Simulation summary

Within MS2, a 2D sheet of Cl$_4$HgMg is found to have a CBM depth below vacuum of 4.5 eV.
Within SCAN, CdMg$_6$Se$_8$Zn in #12 (remark: doubtful) is found to have an orientationally averaged effective hole mass (harmonic average) of 0.688 m_0.
Within PBE+D3(BJ), In$_4$S$_2$SeTe in #160 is found to have a unit-cell edge length a of 4.030 Å, a cell parameter along the c axis of 49.35 Å, a D$_{calc}$ of 5.239 g cm⁻³ and a mean nearest-neighbour (NN) spacing of 2.648 Å.
Within DFT-PBEsol, VW$_2$ in #69 ((001) in-plane biaxial strain of -0.8%) is found to have a density of states N(E) averaged over approximately E$_F$ ± 0.2 eV of 0.540 states/eV per atom, an average Fermi velocity of 6.500 10⁵ m/s, an E$_{strain}$ of 2.840 meV per atom and a mean in-plane stress (negative in compression) of -3.950 GPa.
Within GLLB-SC, a sheet of WS2 (-1% biaxial strain in its plane) is found to have an effective mass of electrons of 0.64 m_0.
Within DFT-PBEsol, GeN$_8$Si$_5$ in #6 (uniaxially strained by +1.2% along [001]) is found to have an E$_{strain}$ of 1.450 meV per atom and a uniaxial stress (tension positive) of 3.665 GPa.
C$_5$Pb$_6$ in #12 was studied in vdW-DF-cx, where its density of states N(E) averaged over approximately E$_F$ ± 0.4 eV equals 0.441 states/eV per atom.
Within GLLB-SC, Br$_2$Pd in #15 is found to have an orientationally averaged effective hole mass (harmonic average) of 1.690 m_0.
defect chalcopyrite Al$_2$HgSe$_4$ was studied in DFT-PBEsol, where its calculated electronic band gap equals 1.5 eV.
Within DFT-PBEsol, AlFeNi$_2$ in #123 (uniaxially strained by +3% along [001]) is found to have a density of states N(E) averaged over approximately E$_F$ ± 0.2 eV of 0.749 states/eV per atom, an average Fermi velocity of 3.278 10⁵ m/s, a near-E$_F$ spin polarization of -49.80 % and a maximum local spin moment of 2.804 μ_B.
Within SevenNet-l3i5 (machine-learned potential), MgSr in #221 (in the SrHg lattice) is found to have a longitudinal wave velocity of the polycrystalline aggregate of 3.994 km s⁻¹, a polycrystalline transverse sound velocity of 1.917 km s⁻¹ and a Debye temperature (elastic) of 201.0 K.
Ge$_2$IrNi$_3$Si$_2$ in #6 was studied in RPBE (remark: doubtful: it includes the strain energy of another functional's geometry), where its enthalpy of formation equals -0.4 eV per atom.
FeZnAsCl in Cm (-1.2% biaxial strain in the (001) plane) was studied in DFT (LDA), where its calculated electronic band gap equals 0.0 eV.
Within DFT-PBEsol, pyrophanite (MnTiO3) in R-3 (+2% uniaxial strain along [0001]) is found to have an average strain perpendicular to the loading direction of -0.508 %.
Within DFT-PBEsol, TiSiC2 in P3m1 (P3m1 order with 25% unlike pairs) (remark: doubtful: it includes the strain energy of another functional's geometry) is found to have an E − E(P63mc ordering) of -47.84 meV per atom.
Within DFT-PBEsol, Cd$_2$K$_2$PSb in #156 is found to have a calculated electronic band gap of 0.0 eV.